DFT results

compound, symmetry, case, functional, remark, result, expt.
Zr2CuAu3, P4mm, -, MACE-MPA-0 (machine-learned potential), -, lowest Γ-point phonon frequency excluding acoustic modes (imaginary reported as negative) 60.60 1/cm, -
VTi2HfO8, "C222, no. 21", (100) plane strained biaxially by +0.8%, DFT (PBEsol), -, net spin moment 0.08 μB per atom, -
BScN2, "P-3m1, no. 164", -, rev-vdW-DF2, -, formation energy per atom -0.88 eV atom⁻¹, -
Ni8W, "I4/mmm, no. 139", [100] axis strained uniaxially by +2.4%, r2SCAN meta-GGA, -, cell parameter along the c axis 3.476 Å; density 10.94 g/cc; mean nearest-neighbour (NN) spacing 2.481 Å; min. W–1NN distance 2.491 Å; d_max from W to its first coordination shell 2.551 Å; ⟨ε_⊥⟩ -0.753 %, -
NiTa5, "P63/mmc, no. 194", -, DFT (PBEsol), -, R(589 nm) 60.45 %; 589 nm refractive index 3.453; 193 nm refractive index 1.614, -
PbGaKS4, "I-4, no. 82", using the KGaSnS4 cell parameters, BEEF-vdW, doubtful, m_h* (harmonic average over directions) 1.705 m_e, -
ordered Zn0.6Hg0.4S0.8Te0.2, "Imm2, no. 44", -, Stillinger-Weber (force field), -, volume per atom 23.4 A^3/atom, -
AuInAs2, "C2/m, no. 12", (001) plane strained biaxially by +0.8%, r2SCAN meta-GGA, -, calculated band gap E_g 0.00 eV, -
GeSi5, "P-3m1, no. 164", -, PET-OMat-S (machine-learned potential), -, volume per atom 20.9 A^3/atom, -
HfS2 (hafnium(IV) sulfide), -, freestanding sheet, MS2, -, CBM effective mass 0.45 m_e, -
ZnCu2Mn, "P4/mmm, no. 123", "ε_biax = -1.5% in the (001) plane, all other strains zero", r2SCAN meta-GGA, -, density of electronic states g(E) within roughly 0.4 eV on either side of the Fermi level 0.445 states/eV per atom; maximum spin magnetic moment on a single atom 3.650 Bohr magnetons, -
InCrTe4, "P2/m, no. 10", [010] axis strained uniaxially by -3%, M06-SX, -, net spin moment 0.00 μB per atom, -
TiNb2Ba3O9, "P-3m1, no. 164", -, MACE-MPA-0 (machine-learned potential), -, formation energy per atom -3.03 eV atom⁻¹, -
Sr5B3O9F, Cm, -, r2SCAN meta-GGA, -, CBM effective mass 0.53 m_e, -
Cd3SnSeTe3, "Amm2, no. 38", -, r2SCAN meta-GGA, -, calculated band gap E_g 0.22 eV, -
MnTlOSe, "P4/nmm, no. 129", -, PBEsol+DMFT, -, maximum dynamically screened moment of a d shell in the paramagnetic state 4.585 Bohr magnetons; largest unscreened (instantaneous) d-shell local moment 4.637 Bohr magnetons, -
BiNa2Cs, "Fm-3m, no. 225", -, DFT-LDA, -, isotropic shear modulus μ (Hill approximation) 11.18 GPa; VRH Young's modulus 28.27 GPa; elastic stiffness constant C11 40.34 GPa; elastic stiffness constant C12 9.88 GPa; elastic stiffness constant C44 9.07 GPa, -
Cs2TeBr6 (cesium hexabromotellurate(IV)), "Fm-3m, no. 225", using the Cs2TeI6 cell parameters, DD-r²SCANH, -, calculated band gap E_g 4.35 eV, -
OsCdBr6, "R-3, no. 148", -, PET-OMAD-S (machine-learned potential), -, volume per atom 25.8 A^3/atom, -
GaBi (gallium bismide), "P2/m, no. 10", -, HSE06 hybrid DFT, doubtful: it includes the strain energy of another functional's geometry, formation energy per atom 0.13 eV atom⁻¹, -
NpIr2Si2, P4/nmm, +0.75% uniaxial strain along [001], MS-PBEl, not the ground state, net spin moment 0.73 μB per atom, -
SnHfS4, "C2/m, no. 12", (100) plane strained biaxially by -3%, rev-vdW-DF2, -, E_strained − E_unstrained 19.56 meV per atom; mean in-plane normal stress in the tension-positive convention -4.742 GPa; density of electronic states g(E) within roughly 0.2 eV on either side of the Fermi level 0.088 states/eV per atom, -
FeIr4Zn2Sn, P4/mmm, -, DFT (PBEsol), without LO-TO splitting, highest-frequency Γ mode without LO–TO splitting 253 1/cm, -
Co2Mo2W, "I4mm, no. 107", -, LAK, -, density of electronic states g(E) within roughly 0.2 eV on either side of the Fermi level 0.550 states/eV per atom; spin polarisation near the Fermi level -28.77 %; maximum spin magnetic moment on a single atom 1.538 Bohr magnetons, -
PtMo3S7Te, "Pm, no. 6", -, rev-vdW-DF2, -, volume per atom 19.8 A^3/atom, -
CuAu-ordered CuInS2, P-4m2, -0.5% uniaxial strain along [110], r²SCAN0, -, R(589 nm) 22.74 %; 589 nm refractive index 2.823; absorption index k at 589 nm 0.021; 193 nm refractive index 2.955; absorption index k at 193 nm 1.311, "unstrained CuInS2 (chalcopyrite, I-42d): refractive index 2.6"
ordered CdS0.25Te0.75, "P3m1, no. 156", -, r2SCAN meta-GGA, -, elastic stiffness constant C33 74.06 GPa; elastic stiffness constant C44 11.88 GPa; ν_VRH 0.355; polycrystalline longitudinal elastic wave velocity v_l 3.366 km s⁻¹; transverse elastic wave velocity in the polycrystal 1.595 km s⁻¹; θ_D from the mean sound velocity 167.1 K, -
HgMgTe2, P63mc, -, DFT (PBEsol), -, density 5.864 g/cc; mean nearest-neighbour (NN) spacing 2.797 Å; unit cell dimension a 4.598 Å; cell parameter along the c axis 14.85 Å; mean bond length between the Mg site and its 4 nearest neighbours 2.789 Å, -
Bi2PbBa, "Cmcm, no. 63", -, DFT-LDA, -, volume per atom 34.3 A^3/atom, -
RuI3 (ruthenium triiodide), "R-3, no. 148", -, PBEsol+SOC, -, density of electronic states g(E) within roughly 0.2 eV on either side of the Fermi level 1.117 states/eV per atom, -
Ge2Si5, "R3m, no. 160", -, PET-OMat-S (machine-learned potential), -, formation energy per atom 0.01 eV atom⁻¹, -
RhCo6Al, P-6m2, -, PBEsol+SOC, -, net spin moment 1.12 μB per atom, -